Computed values

Q: What does r2SCAN give for CuRhGeS4 in Imma, #74?
A: The dE_g/dP is 6.9 meV/GPa, the theoretical volume deformation potential of the band gap a_V is -0.73 eV, the theoretical derivative of the smallest direct gap with respect to ln V is -0.99 eV and the K is 106 GPa.

Task: estimate the r2SCAN+rVV10 result for C8H6CrO4 in P-1.
Answer: dE_g/dP 28.9 meV/GPa, theoretical volume deformation potential of the band gap a_V -0.32 eV, theoretical derivative of the smallest direct gap with respect to ln V 0.03 eV and K 11.0 GPa

Q: What does r2SCAN+U give for Sn5W8O22 in P63/m, #176?
A: The dE_g/dP is -9.9 meV/GPa, the theoretical volume deformation potential of the band gap a_V is 0.72 eV, the theoretical derivative of the smallest direct gap with respect to ln V is 0.60 eV and the K is 72.8 GPa.

Q: What does r2SCAN+U+rVV10 give for Na2Mn2(C2O4)(SO3)2·2H2O in C2/c, #15?
A: The dE_g/dP is -84.3 meV/GPa, the theoretical volume deformation potential of the band gap a_V is 4.53 eV, the theoretical derivative of the smallest direct gap with respect to ln V is 4.54 eV, the volume dependence of the magnetic moment, ∂ln m/∂ln V is 0.02 and the K is 53.7 GPa.

Q: What does r2SCAN give for TlH3As4O12 in P1, #1?
A: The dE_g/dP is -166 meV/GPa, the theoretical volume deformation potential of the band gap a_V is 4.17 eV, the theoretical derivative of the smallest direct gap with respect to ln V is 4.09 eV and the K is 25.0 GPa.

Task: estimate the r2SCAN result for ZnSnP2O7 in P-1, #2.
Answer: dE_g/dP -54.0 meV/GPa, theoretical volume deformation potential of the band gap a_V 1.06 eV, theoretical derivative of the smallest direct gap with respect to ln V 0.29 eV and K 19.7 GPa

Task: estimate the r2SCAN result for Ba2Mg7F18 in P-1, #2.
Answer: dE_g/dP 85.4 meV/GPa, theoretical volume deformation potential of the band gap a_V -6.66 eV, theoretical derivative of the smallest direct gap with respect to ln V -6.41 eV and K 78.0 GPa

Q: What does r2SCAN give for Ba2GeF8 in C2/m, #12?
A: The dE_g/dP is 48.1 meV/GPa, the theoretical volume deformation potential of the band gap a_V is -2.25 eV, the theoretical derivative of the smallest direct gap with respect to ln V is -2.07 eV and the K is 46.9 GPa.

Task: estimate the r2SCAN result for Sr6Ta2O11 in P1.
Answer: dE_g/dP 28.3 meV/GPa, theoretical volume deformation potential of the band gap a_V -2.81 eV, theoretical derivative of the smallest direct gap with respect to ln V -2.81 eV and K 99.4 GPa

Task: estimate the r2SCAN+rVV10 result for C10H4O9Sr2 in C2/c, #15.
Answer: dE_g/dP -32.5 meV/GPa, theoretical volume deformation potential of the band gap a_V 1.59 eV, theoretical derivative of the smallest direct gap with respect to ln V 1.54 eV and K 48.8 GPa

Q: What does r2SCAN give for ZnPtF6 in R-3, #148?
A: The dE_g/dP is 54.8 meV/GPa, the theoretical volume deformation potential of the band gap a_V is -2.13 eV, the theoretical derivative of the smallest direct gap with respect to ln V is -2.13 eV and the K is 38.9 GPa.

Q: What does r2SCAN give for Na3AuS2 in R-3c, #167?
A: The dE_g/dP is 78.7 meV/GPa, the theoretical volume deformation potential of the band gap a_V is -2.36 eV and the K is 30.0 GPa.

Q: What does r2SCAN+U give for Ni3TeO6 in P21/c, #14?
A: The dE_g/dP is 27.5 meV/GPa, the theoretical volume deformation potential of the band gap a_V is -4.28 eV, the theoretical derivative of the smallest direct gap with respect to ln V is -4.28 eV, the volume dependence of the magnetic moment, ∂ln m/∂ln V is 0.04 and the K is 156 GPa.

Q: What does r2SCAN give for Rb3AsO4 in Pnma, #62?
A: The dE_g/dP is 116 meV/GPa, the theoretical volume deformation potential of the band gap a_V is -4.09 eV, the theoretical derivative of the smallest direct gap with respect to ln V is -3.92 eV and the K is 35.1 GPa.

Q: What does r2SCAN+U give for Ba2MnTaO6 in Pnma, #62?
A: The dE_g/dP is -24.1 meV/GPa, the theoretical volume deformation potential of the band gap a_V is 3.38 eV, the volume dependence of the magnetic moment, ∂ln m/∂ln V is 0.25 and the K is 141 GPa.

Q: What does r2SCAN give for SrCuMgF6 in P-31c?
A: The dE_g/dP is -7.7 meV/GPa, the theoretical volume deformation potential of the band gap a_V is 0.56 eV, the theoretical derivative of the smallest direct gap with respect to ln V is 0.50 eV, the volume dependence of the magnetic moment, ∂ln m/∂ln V is 0.00 and the K is 72.0 GPa.